Relaxed structures from a DFT study of interstitial H in amorphous In-Ti oxide (In:Ti = 5:1)

They can include metastable forms and reference structures, such as a clean host or a free molecule. Learned potentials proposed many of the starting structures, and made any amorphous part.

A periodic cell (HIn50O95Ti10, charge +1), relaxed in r2SCAN:
156
Lattice="12.5954 0 0 0 12.5954 0 0 0 12.5954" pbc="T T T"
O 9.931 0.175 0.206
In 1.258 9.42 0.249
In 4.484 11.019 0.172
In 10.019 10.566 0.323
In 7.742 0.161 0.438
O 5.627 0.321 0.545
O 12.495 1.091 0.548
In 1.555 2.351 0.512
O 7.731 7.37 0.52
O 2.249 11.338 0.539
O 3.591 2.211 0.63
In 4.55 7.224 0.638
O 0.733 7.416 0.562
O 7.941 10.678 0.604
O 7.875 3.168 0.925
O 10.482 5.429 0.882
In 11.127 7.444 0.911
In 7.885 5.32 1.04
In 4.995 3.545 1.343
O 5.692 5.485 1.531
O 2.846 8.526 1.629
O 9.817 8.807 1.806
In 7.589 9.012 1.787
In 11.156 0.67 2.069
O 0.699 5.616 2.148
In 11.585 4.261 2.237
O 4.818 10.944 2.216
O 5.685 8.1 2.264
O 0.57 9.678 2.32
O 0.875 3.159 2.412
Ti 1.37 7.469 2.481
O 10.47 11.314 2.477
In 5.248 0.405 2.639
O 7.846 0.553 2.575
In 1.741 11.476 2.583
O 10.396 2.505 2.728
O 3.005 6.348 2.813
In 8.064 2.68 2.92
O 5.888 2.512 3.014
O 3.465 3.565 2.959
Ti 2.115 4.763 3.009
O 7.875 5.134 3.105
O 3.045 0.479 3.173
O 12.021 7.468 3.172
In 4.133 9.292 3.223
O 0.274 0.252 3.375
In 11.239 9.462 3.358
In 6.074 6.412 3.505
O 7.57 9.961 3.664
In 8.828 11.715 3.726
In 1.632 1.885 3.888
O 11.004 4.733 4.206
O 1.825 7.927 4.348
O 2.65 10.537 4.271
O 5.375 0.236 4.703
In 4.77 3.176 4.718
O 7.633 7.358 4.655
O 10.518 0.486 4.837
O 1.675 5.05 4.777
O 5.003 5.279 4.839
In 8.908 5.492 4.848
O 8.537 3.231 4.903
O 4.669 8.196 4.877
O 9.827 9.345 4.946
O 12.392 10.639 4.912
In 10.676 2.701 5
In 12.182 6.295 5.182
In 3.332 6.499 5.184
Ti 7.964 9.024 5.269
Ti 1.27 9.415 5.341
In 3.387 12.413 5.313
Ti 12.318 12.433 5.297
O 0.112 2.313 5.38
O 3.012 2.265 5.435
O 8.383 11.57 5.695
O 1.422 0.022 5.988
O 10.244 6.512 6.033
O 12.472 8.291 6.016
In 6.431 11.99 6.276
In 1.475 3.612 6.496
O 6.581 9.815 6.479
O 5.63 2.854 6.586
O 2.255 9.721 6.761
In 9.6 0.156 6.941
In 7.692 2.988 6.922
O 0.119 5.184 6.925
O 7.796 5.187 6.855
In 4.593 9.034 6.862
In 10.675 8.956 6.858
O 4.463 11.57 6.92
O 9.884 2.378 6.99
O 3.372 7.284 7.071
O 8.599 8.312 7.147
O 11.704 12.428 7.161
O 7.54 0.872 7.337
O 3.087 4.696 7.374
In 9.396 6.331 7.929
O 9.771 10.6 7.964
In 0.788 0.608 8.107
O 2.038 2.272 8.093
Ti 6.562 6.011 8.116
O 5.866 7.685 8.121
In 4.279 3.076 8.158
Ti 2.687 6.276 8.454
In 7.741 9.689 8.473
O 10.912 7.661 8.569
O 1.308 7.535 8.736
In 12.343 6.052 8.773
In 1.873 9.537 8.809
O 5.586 4.74 8.883
O 4.078 9.653 8.917
O 6.744 11.526 8.95
O 2.101 11.803 8.935
In 10.199 2.733 9.008
In 4.362 11.784 8.984
O 7.951 2.692 9.137
O 10.494 4.878 9.104
O 9.643 0.414 9.229
O 5.318 1.235 9.223
O 12.166 9.987 9.171
Ti 7.172 0.768 9.279
O 7.844 6.348 9.348
O 12.184 2.065 9.458
Ti 10.611 11.436 9.497
O 1.471 5.121 9.634
O 3.73 6.701 9.827
H 0.053 10.362 9.939
In 1.427 3.072 10.021
O 3.595 3.284 10.16
In 5.111 8.316 10.177
O 7.278 8.776 10.331
In 11.146 8.516 10.479
O 12.097 12.145 10.505
O 9.826 10.397 10.708
In 4.667 4.988 10.862
O 12.065 6.48 10.942
O 1.583 9.88 10.872
O 4.018 12.103 11.02
O 7.482 0.973 11.101
In 1.719 11.981 11.079
O 1.97 1.399 11.206
O 10.05 2.965 11.18
Ti 7.787 7.204 11.203
In 7.788 3.095 11.337
In 10.388 5.151 11.291
In 11.295 1.262 11.444
In 4.393 1.618 11.365
O 5.877 6.655 11.409
O 9.664 7.361 11.39
O 8.263 5.147 11.57
O 5.703 3.354 11.836
In 1.324 5.822 11.788
O 0.632 3.852 11.976
O 4.633 9.068 12.079
O 3.308 5.667 12.43
O 11.657 9.314 12.396

A periodic cell (HIn50O95Ti10, charge +1), relaxed in HSE06:
156
Lattice="12.5954 0 0 0 12.5954 0 0 0 12.5954" pbc="T T T"
O 9.946 0.148 0.21
In 1.229 9.431 0.242
In 4.455 11.008 0.157
In 10.037 10.549 0.335
In 7.743 0.117 0.438
O 7.741 7.375 0.48
O 2.214 11.345 0.519
O 5.646 0.26 0.584
O 12.465 1.197 0.583
In 1.591 2.359 0.552
In 4.571 7.227 0.61
O 0.76 7.423 0.563
O 7.972 10.651 0.632
O 3.63 2.177 0.658
O 10.539 5.428 0.878
O 7.78 3.2 0.959
In 7.857 5.342 1.039
In 11.195 7.418 1.001
In 5.079 3.515 1.328
O 5.698 5.491 1.517
O 2.838 8.522 1.617
O 9.834 8.779 1.816
In 7.622 8.979 1.789
In 11.127 0.668 2.068
O 0.74 5.595 2.119
O 4.686 10.95 2.202
In 11.621 4.25 2.253
O 5.692 8.098 2.254
O 0.537 9.724 2.286
O 7.952 0.563 2.544
O 0.935 3.148 2.481
Ti 1.412 7.449 2.468
O 10.464 11.305 2.494
In 5.139 0.408 2.627
In 1.721 11.484 2.563
O 10.411 2.513 2.732
O 2.982 6.369 2.822
In 8.066 2.654 2.921
O 3.565 3.712 2.881
Ti 2.125 4.746 3.031
O 5.881 2.464 3.052
O 7.874 5.182 3.104
O 12.041 7.467 3.144
O 3.004 0.482 3.216
In 4.11 9.271 3.197
O 0.244 0.243 3.368
In 11.238 9.456 3.361
In 6.075 6.418 3.49
O 7.59 9.921 3.672
In 8.804 11.681 3.707
In 1.582 1.835 3.999
O 11.006 4.737 4.199
O 2.603 10.5 4.239
O 1.81 7.949 4.326
O 5.34 0.08 4.663
In 4.761 3.261 4.698
O 7.611 7.352 4.697
O 1.661 5.123 4.772
O 10.562 0.494 4.851
O 8.537 3.228 4.891
O 4.998 5.348 4.852
In 8.891 5.47 4.857
O 4.65 8.247 4.881
O 12.378 10.635 4.919
In 10.668 2.705 5.008
O 9.828 9.318 4.958
In 12.16 6.288 5.188
In 3.314 6.552 5.175
Ti 7.982 8.993 5.286
Ti 1.228 9.4 5.342
In 3.384 12.216 5.287
Ti 12.292 12.416 5.277
O 0.082 2.383 5.434
O 2.969 2.498 5.391
O 8.406 11.635 5.679
O 1.456 0.123 5.88
O 10.219 6.466 6.044
O 12.438 8.279 5.993
In 6.444 11.982 6.261
In 1.483 3.694 6.492
O 6.629 9.819 6.503
O 5.62 2.859 6.561
O 2.129 9.821 6.761
In 7.683 2.954 6.927
O 7.795 5.147 6.864
O 0.14 5.243 6.943
In 4.661 8.991 6.875
In 10.675 8.955 6.875
O 4.489 11.544 6.936
In 9.625 0.15 6.975
O 9.861 2.36 6.997
O 3.269 7.367 7.046
O 11.763 12.434 7.135
O 8.616 8.326 7.172
O 7.524 0.848 7.362
O 3.1 4.758 7.396
In 9.395 6.324 7.943
In 0.849 0.647 8.019
O 9.814 10.615 7.976
O 2.042 2.326 8.075
In 4.263 3.104 8.13
Ti 6.557 5.954 8.107
O 5.829 7.588 8.065
Ti 2.67 6.312 8.445
In 7.808 9.742 8.495
O 10.917 7.65 8.566
In 12.342 6.057 8.799
O 1.299 7.559 8.794
In 1.883 9.548 8.801
O 5.601 4.69 8.888
O 4.084 9.639 8.897
O 2.108 11.841 8.926
In 10.213 2.718 9.014
O 6.758 11.529 8.993
In 4.376 11.77 8.992
O 7.957 2.655 9.147
O 10.498 4.866 9.107
O 9.72 0.402 9.222
O 5.318 1.222 9.232
O 12.153 9.986 9.238
Ti 7.143 0.775 9.295
O 7.828 6.31 9.332
O 12.202 2.058 9.47
O 1.474 5.135 9.634
Ti 10.66 11.425 9.553
O 3.756 6.694 9.771
In 1.429 3.079 10.031
H 0.105 10.251 10.013
O 3.593 3.28 10.138
In 5.114 8.301 10.158
O 7.256 8.748 10.274
In 11.124 8.484 10.488
O 12.085 12.135 10.597
O 9.822 10.393 10.716
In 4.655 4.983 10.844
O 1.56 9.91 10.862
O 12.052 6.463 10.959
O 4.016 12.11 11.017
O 7.49 0.966 11.117
In 1.703 12.004 11.057
O 1.984 1.411 11.233
O 10.048 2.963 11.183
Ti 7.773 7.186 11.16
In 7.78 3.081 11.347
In 10.367 5.156 11.293
O 9.61 7.316 11.263
In 4.349 1.63 11.351
O 5.873 6.644 11.383
In 11.3 1.279 11.466
O 8.255 5.122 11.587
O 5.686 3.341 11.812
In 1.324 5.827 11.79
O 0.717 3.852 11.991
O 4.64 9.068 12.055
O 3.318 5.727 12.373
O 11.628 9.257 12.398

A periodic cell (HIn50O95Ti10, charge -1), relaxed in r2SCAN:
156
Lattice="12.5954 0 0 0 12.5954 0 0 0 12.5954" pbc="T T T"
O 9.853 0.108 0.227
In 1.206 9.428 0.23
In 4.405 10.986 0.186
In 7.674 0.239 0.447
In 9.915 10.538 0.416
O 5.542 0.312 0.504
O 7.822 7.319 0.511
In 11.007 7.454 0.534
O 2.191 11.346 0.52
O 12.397 1.02 0.565
In 1.486 2.242 0.572
O 0.656 7.451 0.605
O 3.541 2.211 0.685
In 4.54 7.238 0.651
O 7.955 3.168 0.906
O 10.429 5.414 0.866
In 7.904 5.288 1.032
O 7.799 10.891 1.345
In 4.881 3.631 1.356
O 5.707 5.509 1.558
O 2.84 8.542 1.594
In 7.631 8.88 1.814
O 9.91 8.655 1.874
O 0.67 5.576 2.074
In 11.114 0.623 2.155
In 11.556 4.262 2.211
O 4.668 10.98 2.243
O 5.678 8.086 2.288
O 0.529 9.682 2.312
O 7.737 0.701 2.507
O 0.837 3.121 2.459
Ti 1.301 7.466 2.496
O 10.43 11.258 2.514
In 5.142 0.479 2.592
In 1.746 11.468 2.574
O 10.393 2.499 2.741
O 2.938 6.333 2.785
In 8.034 2.727 2.93
O 5.836 2.583 2.993
O 3.421 3.608 2.994
Ti 2.049 4.763 3.039
O 7.898 5.151 3.11
O 2.994 0.528 3.161
In 4.076 9.262 3.248
In 8.461 11.518 3.333
O 0.276 0.208 3.411
O 12.217 7.459 3.426
In 11.233 9.389 3.402
In 6.113 6.422 3.55
O 7.581 9.645 3.798
In 1.599 1.876 3.973
O 11.019 4.737 4.192
O 2.037 8.045 4.302
O 2.641 10.586 4.278
O 5.322 0.26 4.66
In 4.77 3.19 4.735
O 1.651 5.137 4.811
O 4.99 5.293 4.844
O 10.708 0.575 4.862
O 8.532 3.224 4.911
In 8.921 5.421 4.896
O 7.622 7.19 4.888
O 4.756 8.229 4.916
In 10.726 2.741 4.995
O 12.382 10.579 4.987
O 9.897 9.207 5.055
In 3.357 6.544 5.194
In 12.202 6.252 5.287
O 8.285 12.038 5.256
In 3.397 12.353 5.31
Ti 12.336 12.369 5.327
Ti 8.07 8.859 5.437
Ti 1.31 9.373 5.379
O 3.018 2.335 5.464
O 0.158 2.445 5.452
O 1.456 0.097 5.969
O 10.264 6.386 6.096
O 0.012 8.223 6.096
In 6.466 11.969 6.173
In 1.547 3.672 6.541
O 5.636 2.858 6.602
O 6.759 9.854 6.568
In 9.566 0.225 6.717
O 2.289 9.796 6.769
In 7.694 2.949 6.945
O 7.821 5.121 6.915
In 4.679 9.03 6.904
O 4.536 11.537 6.906
O 9.877 2.388 6.961
O 0.19 5.193 7.038
In 10.874 9.08 6.979
O 3.288 7.344 7.072
O 11.748 12.442 7.239
O 8.756 8.35 7.326
O 7.527 0.806 7.369
O 3.155 4.737 7.432
O 9.677 10.876 7.527
In 9.434 6.347 7.981
O 5.825 7.536 8.039
In 0.866 0.676 8.068
O 2.119 2.316 8.133
Ti 6.577 5.92 8.139
In 4.289 3.057 8.206
Ti 2.689 6.319 8.485
O 11.01 7.581 8.598
In 8.018 9.865 8.63
O 12.119 9.999 8.629
In 1.676 9.605 8.768
In 12.378 6.004 8.905
O 1.31 7.536 8.854
O 4.091 9.625 8.907
O 2.134 11.838 8.903
In 10.237 2.658 8.995
O 5.637 4.64 8.961
In 4.372 11.733 8.989
O 7.959 2.662 9.138
O 10.517 4.814 9.125
O 6.759 11.531 9.107
Ti 10.845 11.504 9.103
O 9.813 0.475 9.213
O 5.291 1.22 9.224
Ti 7.123 0.758 9.282
O 7.859 6.318 9.365
O 12.251 2.044 9.457
O 1.523 5.113 9.735
O 3.782 6.68 9.835
O 9.78 10.298 9.97
In 1.447 3.053 10.096
O 3.606 3.249 10.232
In 5.13 8.307 10.161
O 7.253 8.735 10.292
In 11.191 8.738 10.311
O 12.101 12.041 10.467
In 4.679 4.976 10.888
O 1.617 9.825 10.853
In 1.656 11.923 11.02
O 3.993 12.066 11.015
O 7.472 0.982 11.115
O 12.048 6.382 11.092
O 10.053 2.875 11.179
Ti 7.831 7.194 11.159
O 1.955 1.34 11.257
In 7.772 3.095 11.318
In 10.406 5.019 11.291
O 9.713 7.397 11.273
In 11.201 1.094 11.416
In 4.359 1.575 11.433
O 5.905 6.647 11.432
O 8.291 5.13 11.549
O 5.694 3.342 11.899
In 1.309 5.766 11.924
O 0.632 3.792 12.046
H 8.793 9.665 12.017
O 4.71 9.063 12.089
O 11.639 9.394 12.256
O 3.327 5.639 12.475

A periodic cell (HIn50O95Ti10, charge -1), relaxed in HSE06:
156
Lattice="12.5954 0 0 0 12.5954 0 0 0 12.5954" pbc="T T T"
O 9.92 0.032 0.116
In 1.198 9.402 0.208
In 4.388 10.96 0.171
In 7.738 0.197 0.447
In 9.958 10.502 0.43
O 7.795 7.348 0.488
In 11.02 7.421 0.492
O 2.129 11.337 0.515
O 5.631 0.261 0.582
O 12.371 1.105 0.63
In 1.556 2.21 0.649
O 0.636 7.436 0.61
In 4.563 7.222 0.65
O 3.645 2.093 0.773
O 10.451 5.391 0.888
O 7.759 3.223 0.957
In 7.946 5.335 1.047
In 5.122 3.529 1.339
O 7.772 10.905 1.41
O 5.747 5.502 1.537
O 2.811 8.513 1.572
O 9.918 8.608 1.841
In 7.633 8.889 1.814
In 10.928 0.656 2.107
O 0.767 5.546 2.061
O 4.528 10.969 2.211
In 11.635 4.314 2.272
O 5.673 8.086 2.296
O 0.482 9.659 2.276
O 8.461 0.766 2.363
In 4.849 0.488 2.53
O 0.961 3.13 2.533
Ti 1.316 7.43 2.492
O 10.451 11.207 2.5
In 1.587 11.467 2.555
O 10.494 2.591 2.782
O 2.946 6.365 2.806
In 8.093 2.716 2.941
O 3.628 3.756 2.882
O 5.905 2.424 3.047
Ti 2.151 4.728 3.051
O 7.925 5.192 3.116
O 2.824 0.515 3.161
In 4.009 9.247 3.215
In 8.505 11.503 3.349
O 0.141 0.203 3.437
O 12.228 7.413 3.419
In 11.218 9.326 3.38
In 6.124 6.41 3.522
O 7.626 9.632 3.809
In 1.472 1.82 4.093
O 11.036 4.767 4.232
O 2.534 10.548 4.227
O 2 8.04 4.306
O 5.195 0.103 4.569
In 4.775 3.239 4.704
O 1.702 5.151 4.796
O 8.533 3.25 4.912
O 5.011 5.338 4.853
In 8.917 5.432 4.913
O 7.602 7.194 4.905
O 4.71 8.303 4.916
O 10.686 0.573 4.951
In 10.714 2.76 5.022
O 12.35 10.555 4.987
O 9.893 9.178 5.051
In 3.363 6.583 5.178
O 8.201 12.202 5.192
In 12.198 6.26 5.307
In 3.329 12.18 5.301
Ti 12.275 12.324 5.332
O 2.965 2.516 5.377
Ti 8.076 8.84 5.443
Ti 1.267 9.351 5.385
O 0.11 2.525 5.548
O 1.433 0.168 5.891
O 10.251 6.364 6.127
O 12.57 8.224 6.101
In 6.414 11.986 6.117
In 1.566 3.741 6.544
O 5.613 2.85 6.577
O 6.782 9.881 6.552
In 9.503 0.242 6.735
O 2.197 9.856 6.768
O 7.805 5.107 6.938
In 4.725 8.999 6.914
O 4.525 11.543 6.916
O 9.829 2.4 6.975
In 7.667 2.942 6.956
In 10.853 9.072 6.985
O 0.26 5.287 7.063
O 3.257 7.372 7.057
O 8.761 8.364 7.34
O 11.796 12.412 7.269
O 7.463 0.797 7.381
O 3.171 4.76 7.478
O 9.684 10.892 7.478
In 0.889 0.704 8.039
In 9.437 6.338 8.003
O 5.844 7.498 8.003
O 2.113 2.344 8.125
In 4.285 3.07 8.201
Ti 6.582 5.898 8.157
Ti 2.679 6.338 8.473
O 11.002 7.569 8.622
In 8.023 9.9 8.62
O 12.086 9.985 8.636
In 1.634 9.61 8.769
In 12.38 6.016 8.949
O 1.313 7.547 8.886
O 4.134 9.621 8.887
O 2.145 11.867 8.906
In 10.231 2.647 9.004
O 5.645 4.617 8.965
In 4.372 11.721 8.997
O 9.823 0.478 9.125
O 10.525 4.798 9.131
O 6.761 11.539 9.14
Ti 10.867 11.539 9.062
O 5.278 1.21 9.238
O 7.944 2.64 9.151
Ti 7.093 0.758 9.297
O 7.866 6.299 9.373
O 12.258 2.063 9.496
O 1.524 5.122 9.754
O 3.812 6.68 9.776
O 9.758 10.355 9.925
In 1.462 3.056 10.123
O 3.604 3.239 10.228
In 5.133 8.303 10.162
O 7.259 8.719 10.269
In 11.091 8.777 10.29
O 12.11 12.061 10.428
O 1.657 9.845 10.847
In 4.655 4.984 10.871
In 1.661 11.927 11.016
O 4.018 12.07 11.034
O 7.47 0.982 11.131
O 12.027 6.293 11.14
Ti 7.819 7.196 11.143
O 10.044 2.849 11.192
O 1.978 1.335 11.306
In 7.756 3.089 11.324
In 10.395 4.977 11.301
O 9.696 7.398 11.267
In 11.282 1.115 11.43
In 4.338 1.574 11.428
O 5.917 6.635 11.397
O 8.305 5.11 11.575
O 5.672 3.324 11.848
In 1.312 5.748 11.954
H 8.77 9.72 12.039
O 0.763 3.756 12.093
O 4.724 9.047 12.088
O 11.638 9.367 12.211
O 3.335 5.713 12.413

A periodic cell (HIn50O95Ti10, charge -1), relaxed in r2SCAN:
156
Lattice="12.5954 0 0 0 12.5954 0 0 0 12.5954" pbc="T T T"
In 4.327 11.047 0.108
O 9.888 0.143 0.27
In 1.223 9.418 0.264
In 9.98 10.563 0.289
In 7.71 0.154 0.406
In 1.377 2.465 0.395
O 5.561 0.344 0.462
O 3.437 2.312 0.467
O 7.661 7.354 0.528
O 2.164 11.392 0.528
O 12.443 1.065 0.63
O 0.62 7.436 0.63
In 10.972 7.48 0.631
O 7.913 10.676 0.639
In 4.498 7.219 0.65
O 7.872 3.188 0.91
In 7.917 5.319 1.031
O 10.284 5.516 0.969
In 4.896 3.564 1.324
O 5.663 5.482 1.531
O 2.81 8.547 1.639
O 9.808 8.775 1.79
In 7.562 8.984 1.792
In 11.615 4.262 2.085
O 4.822 10.94 2.142
In 11.113 0.645 2.151
O 0.681 5.673 2.256
O 5.649 8.082 2.305
O 0.531 9.652 2.324
O 0.944 3.19 2.404
O 7.729 0.539 2.53
Ti 1.271 7.504 2.534
O 10.421 11.268 2.479
In 5.295 0.379 2.625
In 1.732 11.453 2.582
O 10.355 2.528 2.664
O 3 6.38 2.841
In 8.035 2.691 2.889
O 5.848 2.502 2.981
O 3.485 3.596 2.952
Ti 2.112 4.787 3.041
O 3.109 0.463 3.147
O 7.842 5.106 3.108
In 4.127 9.306 3.22
O 0.305 0.232 3.305
O 12.066 7.499 3.375
In 11.183 9.421 3.371
In 6.094 6.372 3.49
In 8.725 11.669 3.632
O 7.588 9.875 3.685
In 1.681 1.86 3.825
O 11.043 4.734 4.127
O 2.658 10.53 4.258
O 1.841 7.972 4.382
O 5.441 0.147 4.693
O 10.534 0.496 4.671
In 4.75 3.209 4.706
O 7.644 7.303 4.688
O 1.734 5.047 4.816
In 8.925 5.45 4.827
In 10.68 2.719 4.918
O 8.541 3.211 4.873
O 4.996 5.313 4.867
O 12.37 10.629 4.867
O 4.631 8.302 4.966
O 9.856 9.263 5.045
In 3.341 6.585 5.118
O 0.103 2.296 5.212
In 12.163 6.318 5.227
Ti 12.263 12.429 5.199
Ti 8.018 8.954 5.341
In 3.462 12.347 5.25
O 2.967 2.349 5.431
Ti 1.229 9.405 5.382
O 8.385 11.642 5.603
O 1.478 0.004 5.771
O 10.253 6.306 6.102
O 12.472 8.318 6.099
In 6.462 11.933 6.332
In 1.359 3.605 6.44
O 5.708 2.867 6.51
O 6.639 9.781 6.532
O 2.224 9.659 6.817
In 9.611 0.139 6.896
O 9.923 2.354 6.944
In 7.756 2.973 6.922
O 7.762 5.17 6.868
O 4.47 11.488 6.906
O 0.319 5.391 6.987
In 4.513 9.067 6.957
In 10.761 9.056 7.047
O 11.749 12.444 7.027
O 3.299 7.079 7.1
O 8.652 8.258 7.196
O 7.542 0.868 7.324
In 1.066 0.561 7.76
O 2.852 4.325 7.815
O 9.645 10.684 7.878
O 0.458 2.519 8.043
In 9.374 6.264 7.971
Ti 6.521 5.997 8.113
O 5.765 7.644 8.103
In 4.498 2.882 8.191
O 3.041 1.322 8.252
Ti 2.564 6.175 8.482
In 7.766 9.658 8.502
O 10.883 7.547 8.623
O 5.579 4.697 8.885
In 12.284 5.957 8.894
O 1.236 7.455 8.898
In 1.594 9.53 8.863
O 11.973 9.957 8.85
O 1.842 11.665 8.937
In 4.015 12.026 8.884
In 10.239 2.633 9.011
O 3.98 9.72 8.954
O 6.904 11.513 8.976
O 9.646 0.396 9.137
O 8.043 2.727 9.117
O 10.5 4.782 9.177
Ti 7.329 0.663 9.29
O 5.524 1.207 9.349
O 7.792 6.364 9.352
Ti 10.684 11.402 9.444
In 1.766 2.972 9.581
O 3.66 6.628 9.801
H 11.745 2.063 9.88
O 1.305 4.992 9.946
O 3.714 3.185 10.227
In 5.005 8.332 10.169
O 7.168 8.765 10.317
In 11.193 8.635 10.394
O 11.997 12.157 10.546
O 9.79 10.449 10.65
In 4.61 4.997 10.87
O 1.551 9.882 10.923
In 1.518 12.032 11.05
O 3.787 12.232 10.991
O 7.574 1.002 11.129
O 1.382 1.559 11.069
O 11.893 6.525 11.106
Ti 7.794 7.226 11.199
O 9.934 2.906 11.312
In 7.782 3.148 11.294
In 4.593 1.595 11.411
In 10.505 4.917 11.44
O 5.78 6.681 11.423
O 9.566 7.684 11.41
O 8.338 5.214 11.546
In 11.216 1.242 11.559
O 5.735 3.413 11.875
In 1.169 5.769 11.957
O 4.564 9.087 12.09
O 11.642 9.391 12.347
O 3.212 5.624 12.475
O 12.572 4.083 12.555

A periodic cell (HIn50O95Ti10, charge -1), relaxed in HSE06:
156
Lattice="12.5954 0 0 0 12.5954 0 0 0 12.5954" pbc="T T T"
O 0.032 4.068 0.002
In 4.294 11.036 0.096
O 9.886 0.123 0.279
In 1.2 9.421 0.259
In 9.993 10.562 0.297
In 7.696 0.117 0.398
In 1.389 2.449 0.44
O 5.552 0.322 0.465
O 3.448 2.323 0.476
O 7.664 7.35 0.514
O 2.145 11.396 0.525
O 12.414 1.103 0.643
In 4.511 7.222 0.626
O 0.608 7.441 0.638
In 10.974 7.468 0.627
O 7.935 10.657 0.666
O 7.837 3.209 0.933
In 7.918 5.324 1.035
O 10.3 5.506 0.956
In 4.921 3.567 1.322
O 5.669 5.49 1.517
O 2.798 8.534 1.623
O 9.828 8.765 1.787
In 7.583 8.957 1.792
In 11.629 4.252 2.084
O 4.756 10.943 2.129
In 11.108 0.64 2.166
O 0.695 5.661 2.238
O 5.65 8.078 2.299
O 0.516 9.673 2.302
O 7.729 0.529 2.509
O 0.973 3.174 2.465
Ti 1.274 7.489 2.531
O 10.414 11.266 2.496
In 5.252 0.377 2.617
In 1.718 11.461 2.57
O 10.355 2.521 2.663
In 8.025 2.665 2.888
O 3.53 3.71 2.922
O 2.948 6.395 2.861
O 5.831 2.485 2.999
Ti 2.087 4.777 3.079
O 7.838 5.128 3.107
O 3.096 0.467 3.181
In 4.104 9.288 3.189
O 0.302 0.23 3.301
O 12.084 7.497 3.378
In 11.191 9.414 3.371
In 6.096 6.371 3.473
In 8.692 11.635 3.598
O 7.605 9.837 3.689
In 1.664 1.829 3.91
O 11.034 4.726 4.115
O 2.628 10.502 4.226
O 1.827 7.996 4.374
O 5.424 0.046 4.664
O 10.589 0.51 4.668
In 4.738 3.271 4.699
O 7.637 7.29 4.705
O 1.681 5.121 4.828
In 8.917 5.425 4.822
In 10.679 2.719 4.914
O 8.538 3.203 4.862
O 4.987 5.363 4.859
O 12.38 10.634 4.877
O 4.603 8.35 4.967
O 9.853 9.259 5.044
In 3.327 6.623 5.107
In 12.147 6.311 5.226
In 3.474 12.195 5.226
Ti 12.262 12.431 5.196
O 0.086 2.327 5.254
Ti 8.039 8.915 5.348
O 2.928 2.538 5.415
Ti 1.205 9.392 5.391
O 8.404 11.754 5.562
O 1.523 0.073 5.713
O 10.233 6.283 6.088
O 12.451 8.314 6.097
In 6.483 11.929 6.306
O 5.7 2.88 6.496
In 1.348 3.658 6.46
O 6.698 9.79 6.53
O 2.178 9.689 6.816
In 9.632 0.147 6.91
O 9.903 2.347 6.945
In 7.744 2.949 6.923
O 7.763 5.146 6.889
O 4.506 11.442 6.908
O 0.269 5.393 7.005
In 4.539 9.052 6.963
O 11.795 12.455 7.006
O 3.278 7.096 7.089
In 10.762 9.055 7.053
O 8.674 8.262 7.204
O 7.519 0.853 7.35
In 1.133 0.58 7.712
O 2.848 4.361 7.843
O 9.671 10.693 7.868
In 9.386 6.255 7.963
O 0.532 2.511 8.063
Ti 6.532 5.974 8.123
O 5.774 7.604 8.069
O 3.113 1.277 8.188
In 4.482 2.883 8.174
Ti 2.579 6.196 8.482
In 7.798 9.677 8.502
O 10.887 7.54 8.623
O 5.586 4.683 8.883
In 12.294 5.967 8.916
O 1.251 7.46 8.908
In 1.584 9.538 8.872
O 3.997 9.704 8.941
O 11.965 9.951 8.883
O 1.841 11.677 8.928
In 4.018 12.012 8.876
In 10.217 2.634 9.018
O 6.944 11.51 9.026
O 9.679 0.384 9.124
O 8.046 2.707 9.129
O 10.505 4.782 9.177
Ti 7.315 0.659 9.303
O 7.807 6.349 9.345
O 5.535 1.196 9.38
Ti 10.7 11.4 9.459
In 1.75 3.002 9.629
O 3.691 6.628 9.774
H 11.732 2.079 9.876
O 1.307 5.012 9.971
O 3.713 3.172 10.21
In 5.019 8.329 10.158
O 7.177 8.739 10.286
In 11.153 8.623 10.394
O 9.795 10.453 10.645
O 11.984 12.172 10.569
In 4.609 4.991 10.858
O 1.562 9.904 10.93
In 1.513 12.044 11.033
O 3.784 12.229 10.983
O 7.598 0.996 11.144
O 1.404 1.564 11.094
O 11.882 6.505 11.122
Ti 7.784 7.209 11.18
O 9.934 2.921 11.331
In 7.777 3.131 11.315
In 4.574 1.591 11.415
In 10.466 4.938 11.423
O 5.791 6.676 11.402
O 9.551 7.651 11.395
In 11.196 1.249 11.576
O 8.317 5.202 11.552
O 5.724 3.404 11.866
In 1.164 5.763 11.989
O 4.583 9.087 12.076
O 11.622 9.372 12.329
O 3.222 5.667 12.433
